DFT results

[r²SCAN+rVV10] Tl2TiF6 (No. 164): mean atomic volume = 15.6 A^3/atom